With r2SCAN+rVV10, we obtain for the (310) ordered In0.75Al0.25Sb surface (P-43m, no. 215) a surface energy per unit area of 0.68 J/m². With r2SCAN, we obtain for the (100) Ru7Sb6Th4 surface (Im-3m, no. 229) a work function Φ of 2.77 eV. With r2SCAN, we obtain for Al3NO3 (R-3m, no. 166) a G of 150 GPa and a Young's modulus E of 370 GPa. In the lab, Al3NO3 (spinel, Fd-3m) shows a Young's modulus of 330 GPa (298 K). Calculations on HgTeSe2 (P21/c) with r2SCAN+rVV10 yield an incompressibility of 20 GPa. Calculations on the B interstitial in Ag9Ga2Sr (I4_1/amd, no. 141) with r2SCAN yield a binding energy of a single interstitial B atom of -2.02 eV, a relaxation volume of one B interstitial of 9.9 Å3 and a M_tot(host cell + one B atom) − M_tot(host cell) of 0.00 Bohr magnetons. With r2SCAN, we obtain for BiO4Zr (P-1, no. 2) a G of 47 GPa and a Young's modulus E of 125 GPa. With r2SCAN, we obtain for BaBe2(BO3)2 (Fddd) a ΔH_f of -2.95 eV per atom. Calculations on the (112) Pd7W surface (I4/mmm, no. 139) with PBEsol yield a work function Φ of 4.94 eV. Calculations on LiMg3O5V (Cm, no. 8) with r2SCAN+U yield a computed band-gap energy of 1.58 eV. Calculations on C2FeMn4 (C2, no. 5) with r2SCAN yield a maximum on-site magnetic moment of 3.04 Bohr magnetons, a saturation magnetization of 0.57 T and an unsigned degree of spin polarisation at E_F of 19 %. With r2SCAN, we obtain for the (0001) Cu4NaSb2 surface (R-3m, no. 166) a work function Φ of 2.00 eV. Calculations on Cs4Sc3InP8S28 (C2) with HSEsol yield a computed band gap in the presence of spin-orbit coupling of 3.20 eV, a volumetric mass density of 2.75 g cm⁻³ and an energy above the convex hull of competing phases of 0 meV per atom. Calculations on the (001) N4NiTi6 surface (I4/mmm, no. 139) with r2SCAN yield a r2SCAN molecular adsorption energy of H2O of -0.55 eV. With r2SCAN, we obtain for Ba3InN (P4/mbm, no. 127) an average volume per atom of 35.1 Å³/atom. With r2SCAN, we obtain for O56SbV15Zr8 (R3, no. 146) a magnetic moment per atom of 0.00 Bohr magnetons per atom. Calculations on B24PtRu15 (P3m1, no. 156) with r2SCAN yield a volumetric mass density of 8.67 g cm⁻³, an energy above the convex hull of competing phases of 32 meV per atom, a cohesive energy (E_coh) of 6.53 eV per atom and a total DOS at the Fermi energy of 0.25 per eV per atom.